Calculated properties

We ran r2SCAN+rVV10 on cation-deficient wurtzite Al₀.₆₇Sc₀.₃₃N with 6.25% of cation sites vacant to compensate Ge on 18.8% of cation sites (fully relaxed, single Al₂₀Sc₁₆Ge₉N₄₈ SQS, single domain) (remark: this method missed its lab check) and found that its piezoelectric coefficient d33 is 20.8 pm/V, its piezoelectric coefficient d31 is -7.1 pm/V, its piezoelectric coefficient d15 is -2.4 pm/V and its d33,f of a substrate-clamped film along the c axis is 12.77 pm/V.
When the first activated complex in the rupture of the Ge-Si bond of the SiGe model cluster Ge(SiH₃)(OH)₂-SiH₃ by the F⁻ anion in aqueous medium (no further explicit waters, etchant at 1 mol/L, associative path; at this point: Ge-F forms) is calculated with B3LYP-D4/C-PCM, the interatomic distance r(Ge-Si) for the bond to the departing group is 2.406 Å, the magnitude of the imaginary vibrational frequency is 56 cm^-1, the internuclear distance of the nascent Ge–F bond is 2.876 Å and the angle between the forming bond and the leaving-group bond is 78 degrees.
We ran r2SCAN+rVV10//rev-vdW-DF2 on the reaction SiHF3* → SiHF2* + F* on Si-terminated NiSi2(111) (remark: the same calculation in rev-vdW-DF2 missed its lab check) and found that its E_TS − E_IS, with the adsorbed reactant as initial state is 1.11 eV and its transition-state energy referenced to the vapour-phase reactant is 0.88 eV.
We ran DD-PBE0 on HSE06 geometries on a H interstitial defect in α-alumina (space group R3̄c) (charge 0, spin 1/2, about S6 symmetry, nucleus: O with 4 Al at 1.85 to 1.97 Å, 4.23 Å from the atom with the most spin, mean of 6 alike) (remark: this charge is never the stable one) and found that its ¹⁷O isotropic hyperfine coupling constant is -1.34 MHz, its ¹⁷O anisotropic HFCC A_aniso (A∥ = A_iso + 2A_aniso) is -0.31 MHz, its C_Q(¹⁷O) is 2.33 MHz and its integrated spin magnetization in the atom's Voronoi volume is 0.001 electrons.
When a free-standing (011) film of 8 cation layers cut from monoclinic (P21/c) HfO2 (with 1 H2O taken up on each face per 37 Å² cell) is calculated with r2SCAN+rVV10 (remark: not checked against measurements), the surface stress component parallel to the 5.09 Å lattice vector (positive = tensile) is -1.81 N/m, the in-plane surface stress normal to the 5.09 Å lattice vector (positive = tensile) is 1.93 N/m and the magnitude of the surface stress f_xy (x along the 5.09 Å cell edge) is 0.13 N/m.
We ran ωB97M-V//ωB97X-D3(BJ) on the gas-phase dissociation AlMe2(SiCl3) → AlMe(SiCl3) + CH3 (remark: not checked against measurements) and found that its D_0 is 3.55 eV.
When the gas-phase reaction [CaCl2]2 → 2 CaCl2 is calculated with a collision-limit estimate on ωB97M-V//PBE0-D3(BJ) (remark: not checked against measurements), the log10 k_∞ (s⁻¹), upper bound, 200 °C is -6.3, the log10 k_∞ (s⁻¹), upper bound, 300 °C is -2.2 and the log10 k_∞ (s⁻¹), upper bound, 400 °C is 0.7.
When monoclinic Hf₀.₅Zr₀.₅O₂, space group P21/c (film constrained in plane to the (101) net of the polar phase, biaxially strained by +3%, own lowest-energy orientation, alloy modeled by one Hf₁₆Zr₁₆O₆₄ SQS) is calculated with HSE06 on r2SCAN+rVV10 geometries (remark: not checked against measurements), the computed band gap E_g is 5.80 eV.
When gaseous V(NH2)3 (name: triamidovanadium) is calculated with r2SCAN-D4//ωB97X-D3(BJ) (remark: not checked against measurements), the ionisation energy (vertical) is 7.25 eV, the IP_ad is 6.61 eV, the adiabatic electron affinity is 0.30 eV and the VDE of the anion is 0.94 eV.
We ran DFT (PBEsol) on Ta,N-codoped polar orthorhombic HfO₂ (Pca2₁) with Ta on 3.12% of cation sites and N on 1.56% of anion sites (cell and ions relaxed to zero stress, single Hf₃₁TaO₆₃N SQS cell) (remark: not checked against measurements) and found that its a-axis lattice parameter is 5.227 Å, its b-axis lattice constant is 5.013 Å and its lattice constant c is 5.041 Å.
When substitutional Ti on the Mo site in freestanding 2H-MoSe₂ monolayer is calculated with HSE06 hybrid DFT (remark: not checked against measurements), the defect formation energy in the neutral charge state, with chemical potentials set by hcp Ti and bcc Mo is -0.30 eV.
We ran LAK on intermetallic LaRhZn (space group Pnma) (relaxed using the r2SCAN functional, b the shortest axis and c the longest) and found that its v_F (Fermi-surface average) is 3.80 ×10⁵ m/s.